Computed values

| Compound | Space group | Functional | Remark | Result |
|---|---|---|---|---|
| BaSrYNbO6 | F-43m | r2SCAN meta-GGA | has imaginary modes | largest imaginary phonon frequency -153 cm-1; frequency of the highest phonon mode 832 cm-1 |
| Cu2O | P21/m | r2SCAN meta-GGA | has imaginary modes | largest imaginary phonon frequency -40 cm-1 |
| SrYCuTeSe2 | Cmcm | r2SCAN+rVV10 | has imaginary modes | largest imaginary phonon frequency -23 cm-1; frequency of the highest phonon mode 223 cm-1; highest long-wavelength LO phonon frequency ωLO 223 cm-1 |
| monoclinic NbO4Y | C2/m | r2SCAN meta-GGA | has imaginary modes | largest imaginary phonon frequency -50 cm-1; frequency of the highest phonon mode 961 cm-1; highest long-wavelength LO phonon frequency ωLO 961 cm-1 |
| Prussian blue analogue C6CrCsMnN6 | - | r2SCAN meta-GGA | has imaginary modes | largest imaginary phonon frequency -31 cm-1; frequency of the highest phonon mode 2202 cm-1 |
| monoclinic CuF5Sr | C2/c | r2SCAN meta-GGA | has imaginary modes | largest imaginary phonon frequency -16 cm-1; frequency of the highest phonon mode 620 cm-1; highest long-wavelength LO phonon frequency ωLO 620 cm-1 |
| trigonal AgBaF6Ga | P312 | r2SCAN meta-GGA | has imaginary modes | largest imaginary phonon frequency -45 cm-1; frequency of the highest phonon mode 530 cm-1 |
| ZrMoO5 | C2/c | r2SCAN meta-GGA | has imaginary modes | largest imaginary phonon frequency -17 cm-1; frequency of the highest phonon mode 980 cm-1; highest long-wavelength LO phonon frequency ωLO 974 cm-1 |
| orthorhombic BiCoO3 | Pnma | r2SCAN+U | has imaginary modes | largest imaginary phonon frequency -37 cm-1; frequency of the highest phonon mode 605 cm-1 |
| monoclinic AgO8RhS2 | C2/m | r2SCAN meta-GGA | has imaginary modes | largest imaginary phonon frequency -35 cm-1; frequency of the highest phonon mode 1270 cm-1 |
| Tl5Nb2S4Br9 | Immm | r2SCAN+rVV10 | has imaginary modes | largest imaginary phonon frequency -19 cm-1; frequency of the highest phonon mode 588 cm-1 |
| hexagonal AlBa2InO5 | P6_3/mmc | r2SCAN meta-GGA | has imaginary modes | largest imaginary phonon frequency -96 cm-1; frequency of the highest phonon mode 1034 cm-1 |
| rhombohedral B2MoO6Sr | R-3 | r2SCAN+U | has imaginary modes | largest imaginary phonon frequency -203 cm-1; frequency of the highest phonon mode 1362 cm-1; highest long-wavelength LO phonon frequency ωLO 1362 cm-1 |
| cubic F6MnNb | Fm-3m | r2SCAN+U | has imaginary modes | largest imaginary phonon frequency -80 cm-1; frequency of the highest phonon mode 661 cm-1; highest long-wavelength LO phonon frequency ωLO 660 cm-1 |
| monoclinic HfLi2O3 | C2/c | r2SCAN meta-GGA | has imaginary modes | largest imaginary phonon frequency -39 cm-1; frequency of the highest phonon mode 813 cm-1; highest long-wavelength LO phonon frequency ωLO 813 cm-1 |
| elpasolite Br6Cs2LaNa | - | r2SCAN+rVV10 | has imaginary modes | largest imaginary phonon frequency -25 cm-1; frequency of the highest phonon mode 221 cm-1; highest long-wavelength LO phonon frequency ωLO 221 cm-1 |
| CaSnSiO5 | C2/c | r2SCAN meta-GGA | has imaginary modes | largest imaginary phonon frequency -24 cm-1; frequency of the highest phonon mode 1005 cm-1; highest long-wavelength LO phonon frequency ωLO 1005 cm-1 |
| rhombohedral BiLa3O6 | R-3 | r2SCAN meta-GGA | has imaginary modes | largest imaginary phonon frequency -35 cm-1; frequency of the highest phonon mode 545 cm-1; highest long-wavelength LO phonon frequency ωLO 533 cm-1 |
| U3Sb4 | I-43d | r2SCAN+rVV10 | has imaginary modes | largest imaginary phonon frequency -48 cm-1; frequency of the highest phonon mode 152 cm-1 |
| K2Zn2Be3F12 | P213 | r2SCAN meta-GGA | has imaginary modes | largest imaginary phonon frequency -34 cm-1; frequency of the highest phonon mode 933 cm-1; highest long-wavelength LO phonon frequency ωLO 929 cm-1 |
| InTeSe3 | P21/m | r2SCAN+rVV10 | has imaginary modes | largest imaginary phonon frequency -112 cm-1 |
| tetragonal CuF6MgNi | P4_2nm | r2SCAN+U | has imaginary modes | largest imaginary phonon frequency -18 cm-1; frequency of the highest phonon mode 582 cm-1; highest long-wavelength LO phonon frequency ωLO 582 cm-1 |
| trigonal Mo3S2Se2Te2 | P3m1 | r2SCAN+rVV10 | has imaginary modes | largest imaginary phonon frequency -9 cm-1 |
| tetragonal Ga2GeTe4 | I-4 | r2SCAN+rVV10 | has imaginary modes | largest imaginary phonon frequency -49 cm-1; frequency of the highest phonon mode 217 cm-1; highest long-wavelength LO phonon frequency ωLO 215 cm-1 |
| rhombohedral MnO12P3Ti2 | R-3c | r2SCAN+U | has imaginary modes | largest imaginary phonon frequency -278 cm-1 |
| monoclinic BaCoO5Ta | C2/c | r2SCAN+U | has imaginary modes | largest imaginary phonon frequency -93 cm-1; frequency of the highest phonon mode 893 cm-1 |
| BaMnS3 | P63/mmc | r2SCAN meta-GGA | has imaginary modes | largest imaginary phonon frequency -37 cm-1 |
| tetragonal Ca2O4Sn | P4_2/ncm | r2SCAN meta-GGA | has imaginary modes | largest imaginary phonon frequency -124 cm-1; frequency of the highest phonon mode 783 cm-1 |
| monoclinic H4LaNO8S2 | P2_1/m | r2SCAN meta-GGA | has imaginary modes | largest imaginary phonon frequency -106 cm-1; frequency of the highest phonon mode 3469 cm-1; highest long-wavelength LO phonon frequency ωLO 3469 cm-1 |
| orthorhombic Ag2GeHgS2Se2 | Fmm2 | r2SCAN+rVV10 | has imaginary modes | largest imaginary phonon frequency -7 cm-1 |
| NaTlCeCl6 | P-31c | r2SCAN+rVV10 | has imaginary modes | largest imaginary phonon frequency -13 cm-1; frequency of the highest phonon mode 298 cm-1; highest long-wavelength LO phonon frequency ωLO 298 cm-1 |
| orthorhombic F11Sc2Zr | Ibam | r2SCAN meta-GGA | has imaginary modes | largest imaginary phonon frequency -31 cm-1; frequency of the highest phonon mode 655 cm-1 |